DFT-r2SCAN predicts that orthorhombic Cs3IO5 (Cmcm, #63) has a formation energy from the elements of -1.2 eV atom⁻¹. DFT-PBEsol predicts that orthorhombic Ca4GaSn3 (Pmm2, #25) has a volume per atom of 28 Å³/atom. DFT-r2SCAN gives orthorhombic ZrNbO4F(100) (P2221, #17) a surface energy σ of 0.7 J m-2. DFT-r2SCAN gives Pd15MoSe32 (P-1) a volume per atom of 21 Å³/atom. DFT-r2SCAN gives chalcopyrite MgSnSb2 a shear modulus of 19 GPa and an E of 48 GPa. r2SCAN+rVV10 predicts that a neutral Te vacancy in Ag2GeTeS2 (Imm2) (Te-rich) has a formation enthalpy of 2.0 eV. r2SCAN+rVV10 gives trigonal Ca3Cu2Sn2P4 (P-3m1, #164) a shear modulus of 36 GPa and an E of 87 GPa. DFT-r2SCAN gives tetragonal RhSn2(110) (I4/mcm, #140) a ΔE_ads of undissociated H2O at the r²SCAN level of -0.22 eV. DFT-r2SCAN predicts that a neutral palladium vacancy in tetragonal PdCu (I41/amd, #141) has a vacancy-induced change in total magnetic moment of 0.00 μB. r2SCAN+rVV10 gives trigonal BaGe(PO4)2 (P-3, #147) a magnetization M of 0.0 μ_B/atom. DFT-r2SCAN predicts that monoclinic Pd16CdSi15 (Cm, #8) has a magnetization M of 0.0 μ_B/atom. DFT-r2SCAN gives orthorhombic La3ZnN (Pnma, #62) a formation energy from the elements of -0.8 eV atom⁻¹. the study of adsorption in HSE06 (starting from r2SCAN's structures) gives the (100) surface of LaYPd4 (F-43m) a ΔE_H* (HSE06) of -0.782 eV. DFT-r2SCAN gives TaPd6Zn (P4/mmm) a shear modulus of 76 GPa and an E of 202 GPa. r2SCAN+U predicts that the (10-2) surface of Fe7Al(PO4)8 (P1) has a surface energy σ of 0.5 J m-2. DFT-r2SCAN predicts that triclinic SmCuW2O8(100) (P-1, #2) (remark: 4f levels left out) has a valence band maximum below the vacuum level of 5.0 eV.